{"compound": "low-density amorphous InGaZnO4 (4.75 g/cm³)", "system": "O atom (bonded to 1 In, 1 Ga and 1 Zn; to 2 In, 1 Ga and 1 Zn without the defect; 1.90 Å from the defect) at an O vacancy (charge 0; the missing O was bonded to 1 In, 1 Ga and 2 Zn; nearest metals Zn at 2.1 Å, Ga at 2.2 Å, In at 2.3 Å, Zn at 2.4 Å and Zn at 3.0 Å)", "method": "LAK on r2SCAN geometries", "remark": "such values missed their lab check; a learned potential made the glass", "oxygen-17 quadrupolar coupling C_Q [MHz]": 4.75}
{"compound": "amorphous indium gallium zinc oxide with an atomic ratio of In:Ga:Zn = 1:1:4", "system": "O atom (bonded to 1 In, 1 Ga and 2 Zn; 3.22 Å from the defect) at interstitial H (charge -1; as H on metal; nearest metals Zn at 1.7 Å, In at 1.8 Å, Zn at 2.6 Å, Ga at 3.2 Å and Zn at 3.2 Å)", "method": "r2SCAN meta-GGA", "remark": "such values missed their lab check; a learned potential made the glass; usually not the lowest form at this charge", "oxygen-17 quadrupolar coupling C_Q [MHz]": -2.96, "EFG asymmetry parameter η": 0.29}
{"compound": "Ga2O3 in the amorphous state", "system": "O atom (bonded to 3 Ga at 1.88 to 1.90 Å) (the highest in coupling of 3 such), no defects, quench #1", "method": "LAK on r2SCAN geometries", "remark": "such values missed their lab check; a learned potential made the glass", "oxygen-17 quadrupolar coupling C_Q [MHz]": 5.79}
{"compound": "amorphous In-Ga-Zn oxide (In:Ga:Zn = 2:1:1)", "system": "O atom (bonded to 3 In at 2.09 to 2.15 Å), defect-free, quenched sample 5", "method": "LAK on r2SCAN geometries", "remark": "such values missed their lab check; a learned potential made the glass", "oxygen-17 quadrupolar coupling C_Q [MHz]": 4.05}
{"compound": "amorphous indium gallium zinc oxide with an atomic ratio of In:Ga:Zn = 4:2:3", "system": "O atom (bonded to 3 In and 1 Zn; 2.89 Å from the defect) at interstitial H (charge -1; as H on metal; nearest metals Zn at 1.7 Å, Zn at 1.8 Å, In at 2.4 Å, In at 3.2 Å and Ga at 3.2 Å)", "method": "LAK on r2SCAN geometries", "remark": "such values missed their lab check; a learned potential made the glass; usually not the lowest form at this charge; includes a lasting rearrangement of the glass", "oxygen-17 quadrupolar coupling C_Q [MHz]": 2.39}
{"compound": "amorphous In-Ga-Zn oxide (In:Ga:Zn = 10:1:1)", "system": "O atom (bonded to 3 In and 1 Zn; 3.89 Å from the defect) at an O vacancy (charge +2; the missing O was bonded to 3 In and 1 Zn; nearest metals In at 2.5 Å, In at 2.5 Å, In at 2.6 Å, Zn at 2.7 Å and In at 3.3 Å)", "method": "HSE06 on r2SCAN geometries", "remark": "such values missed their lab check; a learned potential made the glass", "oxygen-17 quadrupolar coupling C_Q [MHz]": 1.90}
{"compound": "amorphous In-Ga oxide (In:Ga = 1:2)", "system": "O atom (bonded to 3 Ga at 1.79 to 2.00 Å), defect-free, quenched sample 2", "method": "r2SCAN with semicore states", "remark": "such values missed their lab check; a learned potential made the glass", "oxygen-17 quadrupolar coupling C_Q [MHz]": 4.36}
{"compound": "amorphous In-Zn oxide (In:Zn = 1:2)", "system": "O atom (bonded to 1 In and 2 Zn; 3.59 Å from the defect) at an O vacancy (charge +2; the missing O was bonded to 2 In and 2 Zn; nearest metals In at 2.2 Å, Zn at 2.3 Å, Zn at 2.4 Å, In at 2.6 Å and Zn at 3.4 Å)", "method": "LAK on r2SCAN geometries", "remark": "such values missed their lab check; a learned potential made the glass; includes a lasting rearrangement of the glass", "oxygen-17 quadrupolar coupling C_Q [MHz]": 4.67}